Calculated properties

compound & space group & case & functional & remark & result \\
\hline
unterminated 4H-SiC(11-20) surface & - & surface Si atom (bonded to 3 C, and to C of the adsorbate; level with the adsorbate-free surface's top heavy atom) beside intact adsorbed pyridine, adsorbate coverage of 0.93 per nm² & HSE06 ΔSCF on r2SCAN+rVV10 geometries & - & core-level Si 2p3/2 binding energy (from the vacuum level of the adsorbate-free surface, calibrated to one measured line) 105.16 eV; core-level Si 2p3/2 binding-energy shift (relative to the substrate's own line) -0.40 eV \\
bare Rh(111) surface & - & Cl atom (bonded to W, and to Rh of the surface) of intact adsorbed WOCl4, adsorbate coverage of 1.01 per nm² & RPBE ΔSCF on r2SCAN+rVV10 geometries & not checked against measurements; partly dissociated, with a bond stretched by over 18%; at best metastable, as a reacted form is lower & core-level Cl 2p3/2 binding-energy shift (relative to Cl bonded to W in gaseous WOCl4, after adding the adsorbate-free surface's work function) -1.99 eV \\
AlN(10-10) fully covered with Al–NH2 and N–H groups (one adsorbate per top-layer Al or N) & - & band of the rock of CH3 bonded to C (mixed with the rock of CH2 bonded to C and N; the lower in wavenumber of 2 such; 2 modes per cell) at the reacting site after the step N-H* + Hf(NEtMe)4 → N-Hf(NEtMe)3* + HNEtMe, cell covering 0.9 square nanometres & GGA-PBEsol & not checked against measurements; the product may have lower forms; rough, from few k-points & infrared intensity (per cell, summed over both in-plane directions) 9.8 km/mol \\
Ge_Zn-doped MgZnO2 (Pmc21) at 6.25% site fraction, 1.3×10²¹ Ge/cm³ & - & ordered alloy host, neutral dopants in a periodic supercell, lattice fixed at undoped r2SCAN values, C_s site, without spin-orbit coupling & TASK on r2SCAN geometries & not checked against measurements; another form is close in energy, and other methods may prefer it & shift of the valence band edge on doping (aligned at the host's cores) 0.008 eV; spectral weight kept by the valence band edge 80 %; share of the valence band edge on Ge 0.0 % \\
non-crystalline In-Zn oxide of metal composition In:Zn = 2:1 & - & O atom (bonded to 4 In at 2.17 to 2.26 Å), defect-free, melt-quenched sample 4 & HSE06 on r2SCAN geometries & such values missed their lab check; a learned potential made the glass; the sign means little, as η is near 1 & quadrupole coupling C_Q of ¹⁷O -1.68 MHz \\
niobium metal (Nb) & Im-3m & Na diffusion via vacancies, substitutional on the Nb site, paired with V_Nb & PBEsol on r2SCAN geometries & the same calculation in r2SCAN missed its lab check on differences between solutes & activation energy of diffusion with equilibrium vacancies 3.02 eV; activation energy of diffusion at a fixed vacancy concentration 0.16 eV \\
zircon-type hafnium orthosilicate & - & V_Hf–Ti_Hf, charge 0, atom: Hf with 7 O at 1.96 to 2.23 Å, 3.7 Å from the defect & HSE06 ΔSCF on r2SCAN geometries & such values missed their lab check, which had only other elements; the frozen core may make Hf's shifts 10 to 20% too large & core-level Hf 4f binding-energy shift (relative to the perfect crystal) -0.29 eV \\
beta-Si3N4 (0001) surface, 6.0 NH2/nm² + 6.0 NH/nm² & - & reaction N-H* + HfCl4 → N-HfCl3* + HCl (first ligand exchange), cell cross-section 1.50 nm² parallel to the surface & RPBE//r2SCAN+rVV10 & r2SCAN+rVV10 missed its lab check on barriers; a higher saddle may lie on the way; a lower path may exist; the path ends above the lowest product, and the step's own rise may be far lower & overall barrier (largest rise from any state to a later one, desorption included) 1.26 eV \\
α-cristobalite SiO2(101) surface with 4.9 single silanol groups/nm² & - & reaction O-H* + SiCl4 + NH3 → O-SiCl3* + NH3·HCl (first ligand exchange), calculated in a cell of 1.63 square nanometers & RPBE//r2SCAN+rVV10 & r2SCAN+rVV10 missed its lab check on barriers & activation barrier (from the adsorbed state) 0.58 eV; transition-state energy (relative to the separated reactants) 0.43 eV; reverse barrier (from the adsorbed products) 1.06 eV \\
Pd interstitial in a-Ru46W28N26 & - & relaxation started from the biggest holes in the network, averaged over sites & r²SCAN & this method missed its lab check; a learned potential made the glass; the glass settled further at some sites; single hops understate the barrier to diffusion & barrier of the easiest single hop 1.47 eV; solution energy at the easiest hop's saddle (against bulk Pd) 1.95 eV \\
gaseous Co(CO)(NO)(PMe3) & - & name: carbonyl(nitrosyl)(trimethylphosphine)cobalt & ωB97X-D3(BJ) & - & Hirshfeld charge on the Co atom 0.01 e; Hirshfeld charge on the carbonyl ligand -0.06 e; Hirshfeld charge on the nitrosyl ligand -0.24 e; Hirshfeld charge on the trimethylphosphine ligand 0.29 e \\
N monomer on Al(110) & - & - & RPBE & the same calculation in r2SCAN+rVV10 missed its lab check on barriers & hopping diffusion barrier in the easiest direction 0.634 eV \\